CCSD(T)//PBE0-D3(BJ) run on the gas-phase reaction SiH2Br2 + H2O → SiH2Br(OH) + HBr (remark: not checked against measurements; the barrier from the reactants' complex may be much higher) finished: activation enthalpy at 298 K (one step, from separated reactants) = 52.4 kJ/mol